ZrTcSi [No. 62] / r²SCAN / density: 7.42 g/cm³ / energy above competing phases: 144 meV/atom / cohesive energy: 6.34 eV/atom / states at Fermi level: 0.58 per eV per atom
LiCaC2N [No. 1] / r²SCAN / energy of formation: -0.48 eV per atom
BaSrMg2Ge2 [No. 31] / GGA-PBE / volume: 27.6 Å³ per atom
Cs2ThBr6 [No. 225] / r2SCAN+rVV10, harmonic / lowest optical phonon at Γ (negative if imaginary) by r2SCAN: 16 cm⁻¹ / highest phonon at Γ without the LO shift by r2SCAN: 193 cm⁻¹ / lowest phonon among the waves that double the cell (negative if imaginary) by r2SCAN: 19 cm⁻¹ / most imaginary phonon (negative, or 0 if there is none) by r2SCAN: 0 cm⁻¹ / top of the phonon spectrum by r2SCAN: 213 cm⁻¹ / mean phonon frequency by r2SCAN: 81 cm⁻¹